tetragonal Pb2GeSiP4 [I-4], using the Hg2GeSiP4 cell parameters; r2SCAN; average distance from each atom to its closest neighbor 2.297 Å; mean bond length between the Pb site and its 4 nearest neighbours 2.694 Å
cubic Co2Ta [Fd-3m], using the PuCo2 cell parameters; PBEsol; average distance from each atom to its closest neighbor 2.587 Å; mean bond length between the Ta site and its 16 nearest neighbours 2.901 Å